{"compound": "SnZnMgO4", "space_group": "Imma, no. 74", "method": "WC", "remark": "doubtful", "mh* (harmonic average over directions) [m0]": 1.506}